Calculated properties

Within DFT (LDA), C<sub>16</sub>H<sub>6</sub>F<sub>4</sub>N<sub>2</sub>O<sub>2</sub> (space group P2<sub>1</sub>/c, no. 14) (at 6 GPa) (remark: doubtful) is found to have a hole effective mass (harmonic mean over directions) of 2.375 m_e.